formula  system  theory  remark  result
amorphous InGaZnO4 with a low mass density of 4.75 g cm⁻³  O atom (neighbours Ga at 1.82 Å (which has 4 O), Zn at 1.95 Å (4 O), In at 2.02 Å (6 O), In at 2.61 Å (6 O); 3.82 Å from the defect) at an O vacancy (charge +2; the missing O was bonded to 1 In, 1 Ga and 1 Zn; nearest metals Zn at 2.3 Å, In at 3.3 Å, Ga at 3.3 Å and In at 3.6 Å), broadening width 1 eV, energies corrected to reproduce the experimental peak in ZnO  LAK with a full core hole on r²SCAN geometries  such values missed their lab check; a learned potential made the glass  E_onset (O K-edge, σ = 0.25 Mb) 531.96 eV; absorption-weighted mean photon energy ⟨E⟩ at the O K edge from 528 to 548 eV 538.68 eV; 1st peak energy in O K-XANES (of 5 peaks) 533.3 eV; absorption peak position E_peak at the O K edge (peak 2 of 5) 535.2 eV; O K-edge XAS peak energy E_peak (3rd of 5) 537.4 eV; energy position of peak 4 of 5 in the O K-edge X-ray absorption near-edge structure 542.9 eV
amorphous In-Ga oxide (In:Ga = 1:5)  O atom (neighbours Ga at 1.81 Å (which has 4 O), Ga at 1.91 Å (4 O), Ga at 2.01 Å (6 O); 3.63 Å from the defect) at an O vacancy (charge 0; the missing O was bonded to 3 Ga; nearest metals Ga at 1.4 Å, Ga at 1.8 Å, Ga at 2.2 Å, Ga at 3.4 Å and Ga at 3.4 Å), 1 eV broadening, energy scale calibrated to ZnO's measured peak  r²SCAN with a full core hole  such values missed their lab check; a learned potential made the glass  E_onset (O K-edge, σ = 0.25 Mb) 532.48 eV; absorption-weighted mean photon energy ⟨E⟩ at the O K edge from 528 to 548 eV 539.14 eV; 1st peak energy in O K-XANES (of 4 peaks) 534.0 eV; absorption peak position E_peak at the O K edge (peak 2 of 4) 535.6 eV; O K-edge XAS peak energy E_peak (3rd of 4) 540.2 eV; energy position of peak 4 of 4 in the O K-edge X-ray absorption near-edge structure 542.7 eV